{"compound": "La2SI2", "space_group": "R-3m", "method": "r2SCAN+rVV10", "total DOS at the Fermi energy calculated with SOC [per eV per atom]": 0.28}
{"compound": "La5Ir2Pt2", "space_group": "Cmce", "method": "r2SCAN meta-GGA", "total DOS at the Fermi energy calculated with SOC [per eV per atom]": 0.50, "atomization energy per atom with SOC [eV per atom]": 5.63}
{"compound": "Ba5Pu3O12", "space_group": "P-62m", "method": "r2SCAN meta-GGA", "total DOS at the Fermi energy calculated with SOC [per eV per atom]": 0.42}
{"compound": "Y6PdAu5", "space_group": "Cmmm", "method": "r2SCAN meta-GGA", "total DOS at the Fermi energy calculated with SOC [per eV per atom]": 0.50}
{"compound": "La2RuIrB2N2", "space_group": "P-4m2", "method": "r2SCAN meta-GGA", "total DOS at the Fermi energy calculated with SOC [per eV per atom]": 0.31, "atomization energy per atom with SOC [eV per atom]": 6.40}
{"compound": "Y4Sb2TeSe", "space_group": "P2/m", "method": "r2SCAN+rVV10", "total DOS at the Fermi energy calculated with SOC [per eV per atom]": 0.38}
{"compound": "TaMnSi", "space_group": "Amm2", "method": "r2SCAN meta-GGA", "total DOS at the Fermi energy calculated with SOC [per eV per atom]": 0.51, "atomization energy per atom with SOC [eV per atom]": 5.69}
{"compound": "Ba6AgAu3", "space_group": "P21/m", "method": "r2SCAN meta-GGA", "total DOS at the Fermi energy calculated with SOC [per eV per atom]": 0.61}
{"compound": "Hf3CS3", "space_group": "P21/m", "method": "r2SCAN meta-GGA", "total DOS at the Fermi energy calculated with SOC [per eV per atom]": 0.19, "atomization energy per atom with SOC [eV per atom]": 6.53}
{"compound": "La7Ir4Pd", "space_group": "Cm", "method": "r2SCAN meta-GGA", "total DOS at the Fermi energy calculated with SOC [per eV per atom]": 0.65}
{"compound": "EuAuCd", "space_group": "Pnma", "method": "r2SCAN meta-GGA", "total DOS at the Fermi energy calculated with SOC [per eV per atom]": 0.87}
{"compound": "Y6Ge2PTe3", "space_group": "C2/m", "method": "r2SCAN+rVV10", "total DOS at the Fermi energy calculated with SOC [per eV per atom]": 0.20}
{"compound": "CaBiAuSe3", "space_group": "P21/m", "method": "r2SCAN+rVV10", "total DOS at the Fermi energy calculated with SOC [per eV per atom]": 0.06}
{"compound": "Mg4PdAgAu2", "space_group": "R-3m", "method": "r2SCAN meta-GGA", "total DOS at the Fermi energy calculated with SOC [per eV per atom]": 0.24}
{"compound": "anti-ThCr2Si2-type Dy2BiO2", "method": "r2SCAN meta-GGA", "total DOS at the Fermi energy calculated with SOC [per eV per atom]": 0.10}
{"compound": "LaAu3In7", "space_group": "R-3c", "method": "r2SCAN meta-GGA", "total DOS at the Fermi energy calculated with SOC [per eV per atom]": 0.23}
{"compound": "Cr3Ir5", "space_group": "Cmmm", "method": "r2SCAN meta-GGA", "total DOS at the Fermi energy calculated with SOC [per eV per atom]": 0.65, "atomization energy per atom with SOC [eV per atom]": 5.55}
{"compound": "Ti6AuBi", "space_group": "Pm-3", "method": "r2SCAN meta-GGA", "total DOS at the Fermi energy calculated with SOC [per eV per atom]": 0.73}
{"compound": "TiGeSb", "space_group": "P4/nmm", "method": "r2SCAN meta-GGA", "total DOS at the Fermi energy calculated with SOC [per eV per atom]": 0.41}
{"compound": "Pt2GaSb", "space_group": "P-6m2", "method": "r2SCAN meta-GGA", "total DOS at the Fermi energy calculated with SOC [per eV per atom]": 0.36}
{"compound": "Hf2TiNiIr2Al3", "space_group": "Amm2", "method": "r2SCAN meta-GGA", "total DOS at the Fermi energy calculated with SOC [per eV per atom]": 0.17, "atomization energy per atom with SOC [eV per atom]": 5.86}
{"compound": "BaIrGa3", "space_group": "P-1", "method": "r2SCAN meta-GGA", "total DOS at the Fermi energy calculated with SOC [per eV per atom]": 0.20}
{"compound": "CuSbAsTe", "space_group": "R-3m", "method": "r2SCAN+rVV10", "total DOS at the Fermi energy calculated with SOC [per eV per atom]": 0.35}
{"compound": "Au3In2Ga2", "space_group": "C2/m", "method": "r2SCAN meta-GGA", "total DOS at the Fermi energy calculated with SOC [per eV per atom]": 0.32}